Ag3Ba4Pd (Pmm2, No. 25)
functional: DFT (r2SCAN)
bulk modulus: 25 GPa